Calculated properties

r²SCAN on HSE06 geometries run on low quartz (silica), Si-site P next to Si-site P (P_Si–P_Si), charge +1, spin 1/2, about C1 symmetry, nucleus: O with 1 P at 1.60 Å and 1 Si at 1.64 Å, 1.6 Å from the atom with the most spin (remark: this charge is never the stable one) finished: quadrupole coupling eQVzz/h of ¹⁷O = -6.17 MHz, net spin on the atom (in its Voronoi cell) = 0.150 electrons